[DFT-r2SCAN] Rh (space group Fm-3m), freestanding 0.66-nm-thick (111)-oriented thin film, 3 layers of atoms, upper face decorated with ordered nitrogen adatoms at an areal density of 8 nm⁻² (remark: magnetic here, unlike the bulk, perhaps spuriously; the adsorbed layer is unstable against desorbing as molecules): vertical distance of nitrogen above the slab's uppermost atom = 1.08 Å, closest contact distance from adsorbed nitrogen to any rhodium atom = 1.85 Å
[optB88-vdW//rev-vdW-DF2] reaction Ru(PhEt)(chd)* + O* → Ru(cyclo[CH2CHCHCHCHCH])(PhEt)* + OH* on Ru(0001) precovered with 5.0 O per nm², 1.59 nm² cell, PhEt: ethylbenzene, chd: 1,3-cyclohexadiene (remark: the same calculation in rev-vdW-DF2 missed its lab check on clean surfaces' barriers; the clean surface's cell may differ in width): E_TS(covered) − E_TS(clean), both relative to the gas phase = 0.66 eV
[ωB97X-D3(BJ)] gaseous PH2(SiH3)⁻, doublet, anion of: (silyl)phosphine (remark: the ion is at best metastable): Hirshfeld atomic charge of P = -0.32 e, charge from Hirshfeld population analysis on each terminal H bound to the central P = -0.05 e, Hirshfeld partial charge on the silyl ligand = -0.58 e, Hirshfeld spin on P = 0.35, Hirshfeld spin on each terminal H bound directly to the central P = 0.01, silyl Hirshfeld spin population = 0.62
[ωB97X-D3(BJ)] gaseous HfH(iPr)3⁺, doublet, rearranged, cation of: hydridotriisopropylhafnium: E_ZPE = 7.706 eV